DFT results

Calculations on electron carriers in magnesium hafnium nitride (MgHfN2) (Pnma) with HSE06 + SOC yield a max. power factor/τ (T = 300 K) of 6.7 ×10¹⁰ W/(m K² s), a max. power factor/τ (T = 600 K) of 17 ×10¹⁰ W/(m K² s) and a max. power factor/τ (T = 900 K) of 29 ×10¹⁰ W/(m K² s).
Calculations on gallium vanadium oxide (GaVO3) (Cmcm) (temperature: 300 K) with r2SCAN+U yield a phononic part of the thermal conductivity of 20 W m-1 K-1, a κ_lat without phonon-isotope scattering of 20 W m-1 K-1, a κph with boundary scattering for 100 nm grains of 13 W m-1 K-1, a lattice component of thermal diffusivity of 6.7 mm²/s, a constant-volume volumetric heat capacity ρc_v of 2.99 MJ/(m³ K) and a heat-capacity-weighted anharmonic phonon linewidth as a percentage of frequency of 1.2.